Simulation summary

[MEAM (force field)] cubic titanium [Fm-3m, #225]: bulk modulus = 109 GPa; vs measured: Ti (P63/mmc): bulk modulus 105 GPa (polycrystal, 298 K)
[DFT (PBEsol)] trigonal Sr3GeS [P3m1, #156], +2% biaxial strain in the (0001) plane: out-of-plane strain ε⊥ for the (0001) orientation = 0.388 %
[TPSS] HfZrH4 [Fd-3m] (remark: doubtful: it includes the strain energy of another functional's geometry): energy relative to the ordered R-3m structure = 2.942 meV atom⁻¹
[DFT (PBEsol)] Al2SeS, sheet: heat of formation = -0.70 eV atom⁻¹